| crystal | symmetry | case | method | remark | ionisation energy [eV] | measured |
|---|---|---|---|---|---|---|
| VSn2S6 | C2/m | sheet, 2 layers | r2SCAN+rVV10 | doubtful: the cells may differ in a second way, such as a distortion that only some of them made, so their differences needn't come from the stated change | 6.31 | - |
| BiTeI | #156 | free-standing 2D crystal, 3-layer stack | HSE06@PBE | doubtful | 6.14 | - |
| CuPt-ordered InSb₀.₅As₀.₅ | - | (11-20) slab, t_film = 9.1 Å | DFT-PBE | - | 4.73 | - |
| 1T-SnSe₂ | - | free-standing 2D crystal, 1L | DFT-r2SCAN | - | 6.28 | - |
| cubic Ag₂O | - | (1 1 1) slab, t_film = 8.0 Å | DFT (LDA) | - | 5.40 | - |
| ScBiSb2Se3Te3 | Pm | sheet, 2 layers | DFT-HSE06 | doubtful | 5.69 | - |
| ordered GeS₀.₅Te₀.₅ | #160 | (11-20) slab, t_film = 6.0 Å | DFT-PBE | - | 4.75 | - |
| PbSn₄Te₅ | #139 | (1 1 0) slab, t_film = 9.7 Å | DFT-PBEsol | - | 4.34 | - |
| ordered K₀.₄Na₀.₆Cl | #139 | (1 0 0) slab, t_film = 8.4 Å | DFT-r2SCAN | - | 6.30 | - |
| W₃S₄Se₂ | - | free-standing 2D crystal | DFT-PBEsol | doubtful | 5.77 | - |
| BiSb5Te9 | Cm | sheet, 2 layers | r2SCAN+D4 | - | 4.93 | - |
| rock-salt BaO | - | (1 1 0) slab, t_film = 11.9 Å | DFT-PBE | - | 2.68 | BaO (Fm-3m): ionisation energy = 5 eV (photoemission threshold) |
| MoWTe4 | - | sheet | DFT-HSE06 | doubtful: the step to a band edge, which was taken from another method's bands, may not hold here | 5.11 | - |
| SnBiSbTe₄ | - | free-standing 2D crystal | DFT-HSE06 | doubtful | 5.24 | - |
| PbTe | - | slab model of the (010) surface, thickness ≈ 8 Å, Se substituted for the outermost Te | WC | - | 4.85 | - |
| ordered Cd₀.₅Mg₀.₅Cl₂ | - | free-standing 2D crystal | DFT-PBE | - | 8.00 | - |
| MoSeTe | Pm | sheet, 2 layers | optB88-vdW | doubtful | 5.01 | - |
| ordered GaSe₀.₅S₀.₅ | - | free-standing 2D crystal | rev-vdW-DF2 | doubtful | 6.35 | - |
| KF | Fm-3m | (001) surface, 13.6 Å film | DFT-PBEsol | - | 5.80 | KF (Fm-3m): ionisation energy = 10.44 eV (photoelectric threshold) |
| Bi₃Sb₃Se₂STe₆ | - | free-standing 2D crystal | HSE06@PBE | doubtful: the step to a band edge, which was taken from another method's bands, may not hold here | 5.14 | - |
| tetragonal LaOCl | P4/nmm | (101) surface, 14.2 Å film | HSE06+D3(BJ)-ATM | - | 7.06 | - |
| Sr2PbO4-type Cd₂SnO₄ | - | (0 1 0) slab, t_film = 14.9 Å | DFT-PBEsol | - | 5.92 | - |
| Ge₃H | - | free-standing 2D crystal, Cl substituted for the outermost H atoms | DFT-r2SCAN | - | 6.08 | - |
| AlInO₃ | #161 | (11-20) slab, t_film = 7.8 Å | PBE+D3(BJ) | - | 6.66 | - |
| WMoS4 | Pmmn | sheet, 2 layers | HSE06@PBE | - | 5.56 | - |
| YSc2InN4 | I4/mmm | (100) surface, 11.6 Å film | DFT-PBEsol | - | 3.82 | - |
| monoclinic ZrO₂ | - | (0 0 1) slab, t_film = 10.6 Å | DFT-PBEsol | doubtful: a label or description may not fit the structure that was computed | 7.17 | - |
| CaZrO₃ | #156 | (11-20) slab, t_film = 7.1 Å | DFT (LDA) | - | 4.84 | - |
| SrI2 | Pnma | (100) surface, 18.9 Å film | DFT-PBE | - | 6.28 | - |
| TiO₂ | #62 | (0 1 0) slab, t_film = 5.7 Å | DFT-HSE06 | - | 8.91 | TiO2 (anatase, I41/amd): ionisation energy = 7.3 eV (valence band maximum relative to vacuum) |
| ordered GeS₁.₅Se₀.₅ | - | free-standing 2D crystal | PBEsol+D3(BJ) | doubtful | 6.11 | - |
| 3C-SiC | #216 | (1 1 0) slab, H-terminated 6.2 Å slab | DFT-r2SCAN | - | 5.36 | - |